DFT results

Q: What does DD-PBE0 on HSE06 geometries give for Pt on Si's site in diamond cubic Si (Fd-3m) (charge +1, spin 1/2, about C3v symmetry, nucleus: Si with 3 Si at 2.35 to 2.38 Å and 1 Pt at 2.36 Å, 3.93 Å from the atom with the most spin, mean of 3 alike) (remark: rough, as it's sensitive to the k-mesh; the isotropic part lacks core polarization)?
A: The ²⁹Si isotropic hf coupling (Axx + Ayy + Azz)/3 is -4.64 MHz and the axial spin-dipolar term b of the ²⁹Si A-tensor (A∥ = a_iso + 2b) is -3.93 MHz.